First-principles data

At the r2SCAN level, strontium rhodium boride (SrRh$_4$B) (space group P6/mmm) shows a ρ × λ (worst axis) of 12.4 ×10⁻¹⁶ Ω m².
At the r2SCAN level, barium nickel copper silicide (BaNiCuSi) (space group P$\bar{3}$m1) shows a Fermi-level density of states of 0.39 per eV per atom.
At the r2SCAN+rVV10 level, Rb6GeCl8 (space group R-3) shows a distance between the nearest germanium and chlorine atoms of 2.70 Å and a distance between the nearest rubidium and chlorine atoms of 3.24 Å.
According to r2SCAN, LaCo$_2$Ga$_9$ intermetallic (space group P6/mmm) has a Fermi-level density of states of 0.29 per eV per atom.
According to r2SCAN+rVV10, CaPaUS6 (space group P-31c) has a distance to the convex hull of 78 meV per atom, an E$_{coh}$ of 5.51 eV/atom, a calculated density of 4.85 g/cm^3 and a ΔE$_f$ with SOC of -1.799 eV/atom.
At the r2SCAN level, Ti$_4$Ir$_5$Zn intermetallic (space group P4/mmm) shows a calculated E$_{gap}$ of 0.00 eV.
According to r2SCAN+rVV10, Cs2Mg2Po3 (space group C2/m) has a magnitude of C$_Q$(Mg) of 1.61 MHz and a highest zero-field quadrupole resonance frequency of the Mg nuclei of 0.447 MHz.
At the r2SCAN level, Ti2Fe2RhIrGa2 (space group P-4m2) shows a plasma frequency of 0.38 eV, a r.m.s. Fermi speed of 2.04 ×10⁵ m/s, a product of electrical resistivity ρ and carrier mean free path λ of 803 ×10⁻¹⁶ Ω m², a lowest plasma frequency ω$_p$ of 0.37 eV, a largest intraband plasma frequency of 0.38 eV and a product of resistivity and electron mean free path along the most favourable axis of 772 ×10⁻¹⁶ Ω m².